Computed values

We ran DFT (PBEsol) on Co replacing Ni at the (101) twin boundary in NiSi with the MnP structure (solute coverage of one atom per 1.01 nm²) (remark: not checked against measurements) and found that its lowest segregation energy, referenced to a substitutional site in bulk NiSi (negative values favour segregation) is 0.08 eV.